{"formula": "Zn4P2BrCl", "sg": "I-4, No. 82", "xc": "r2SCAN", "calculated energy gap [eV]": 2.33}